First-principles data

With DFT (PBE), we obtain for a (100)-oriented surface of rutile SnO2 (11.9 Å film) (remark: doubtful: it includes the strain energy of another functional's geometry) a surface energy of 1.03 J/m².

Calculations on SnPbSe2 (P4/mmm, No. 123) with TPSS yield a theoretical band gap of 0.00 eV.

With r2SCAN+D3(BJ), we obtain for a neutral niobium monovacancy in NbMoS2Se2 (P3m1, No. 156) (24-atom cell, from the pure elements) a defect formation energy of 4.92 eV.

With DFT (PBE), we obtain for a neutral phosphorus monovacancy (site 1 of 4) in InGa3P4 (R3m, No. 160) (32-atom cell, from the pure elements) a defect formation energy of 2.98 eV.